DFT results

formula  system  method  remark  result
the reaction Ru(C6H6)(chd)* → Ru(C6H6)* + chd* on Ru(10-15) precovered with 11.8 H per nm²  1.69 nm² cell, chd: 1,3-cyclohexadiene  rev-vdW-DF2  this method missed its lab check on clean surfaces' barriers; DFT didn't follow the whole path  E_TS relative to the gas-phase reactant -2.28 eV; transition-state energy relative to that on the clean surface, both referenced to the gas phase 1.45 eV
reaction Ir(EtCp)(CO)2* → Ir(EtCp)(CO)* + CO* on Ir(111) precovered with 5.6 NH per nm²  simulation cell of 1.61 nm² in the surface plane  rev-vdW-DF2  this method missed its lab check on clean surfaces' barriers; the layer has a lower arrangement that the search missed; the barrier may be too high, as the path starts above the reactants' lowest state; the layer rearranges into a higher form than its reference, and a lower one may exist; the search may have missed a lower arrangement of the layer  E_TS relative to the gas-phase reactant -1.61 eV
Mo(CH₂CHCH₂)₄* → Mo(CH₂CHCH₂)₃* + CH₂CHCH₂* on Mo(110) precovered with 11.4 H atoms/nm²  simulation cell of 1.75 nm² in the surface plane  optB88-vdW//rev-vdW-DF2  the same calculation in rev-vdW-DF2 missed its lab check on clean surfaces' barriers; any barrier to entering the layer is left out  E_TS relative to the gas-phase reactant -0.22 eV
reaction Rh(acac)(CO)2* → Rh(CH3C(O)CHC(CH2)O)(CO)2* + H* on Rh(211) precovered with 1.7 acac per nm²  1.78 nm² cell, acac: acetylacetonate  r2SCAN+rVV10//rev-vdW-DF2  the same calculation in rev-vdW-DF2 missed its lab check on clean surfaces' barriers; any barrier to entering the layer is left out; the slab's lower magnetic state isn't used  E_TS relative to the gas-phase reactant -2.71 eV